First-principles data

## α-cristobalite SiO2(101) slab with 4.9 single Si–OH groups per square nanometer of surface, reaction O-InMe2* + H → O-InMe(CH2)* + H2 (hydrogen abstraction by a radical; following O-H* + InMe3 → O-InMe2* + CH4; the grafted In is bonded to one O and one OH of the surface), 1.63 nm² supercell
r2SCAN+rVV10 results
remark: not checked against measurements
activation energy from the adsorbed state: 0.24 eV
E(TS) − E(separated reactants): 0.22 eV
transition-state energy relative to the adsorbed products: 0.41 eV
maximum rise in energy from any state to a later one on the full reaction and desorption profile: 0.24 eV

## H-terminated Si(001)-(2×1) except at the reaction site, reaction CH3* + H* → CH4(g) (recombinative desorption) at neighbouring atoms of two dimers in one row (Si-CH3 and Si-H), 2.36 nm² surface cell
RPBE//r2SCAN+rVV10 results
remark: r2SCAN+rVV10 missed its lab check on barriers; a state with two lone dangling bonds may have a lower, spin-polarized form
forward activation energy: 2.92 eV
barrier for the back reaction of the adsorbed products: 1.15 eV